First-principles data

With scalar-relativistic LDA, we obtain for a neutral Ge atom interacting with a neutral Ag atom in vacuum (lowest-energy electronic solution found, classical scattering integral over the repulsive part of the pair potential, energy as E_CM) (remark: not checked against measurements) a diffusion cross section at 100 eV of 4.38 Å², a diffusion cross section at 300 eV of 2.85 Å², a diffusion cross section at 1000 eV of 1.55 Å² and a diffusion cross section at 3000 eV of 0.825 Å².